First-principles data

crystal  symmetry  system  method  surface energy γ [J/m²]
Ba$_{7}$TeSe$_{5}$  #63  (130) slab, BaTe (out of BaTeSe$_{2}$) termination above 2 Ba, 2 Se (out of BaTeSe$_{2}$) and 2 Ba  r2SCAN+rVV10  0.46
MgYb$_{2}$Si$_{2}$  #127  (100) slab, half a plane of Mg termination above Si  r2SCAN meta-GGA  1.39
Zn$_{2}$La  #74  (011) slab, La termination above Zn  r2SCAN meta-GGA  0.78
PdCaF$_{4}$  #140  (112) slab, F termination above 2 F  r2SCAN meta-GGA  0.72
CsTaP2O8  #12  (11-2) surface, outermost layer 2 O, subsurface O  r2SCAN meta-GGA  0.66
CsCl-type MgY  -  (111) slab, half a plane of Mg termination above Y  r2SCAN meta-GGA  1.17
Ir  P63/mmc  (10-11) surface, ending in half a plane of Ir over Ir and Ir  r2SCAN meta-GGA  2.75
orthorhombic Cu$_{2}$BaS$_{2}$  -  (001) slab, CuS termination above Cu  r2SCAN meta-GGA  0.71
La$_{4}$Ge$_{3}$S$_{12}$  #161  (11$\bar{2}$0) slab, S (out of LaS$_{2}$) termination above LaS (out of LaS$_{2}$) and GeS  r2SCAN meta-GGA  0.49
PtRh$_{4}$Sr$_{2}$B$_{4}$  #69  (111) slab, half a plane of Rh termination above Sr  r2SCAN meta-GGA  1.72
CrB-type VB  Cmcm  (010) surface, ending in V over B  r2SCAN meta-GGA  4.06
SrAgAs  P63/mmc  (10-12) surface, ending in AgAs over 2 Sr  r2SCAN meta-GGA  0.75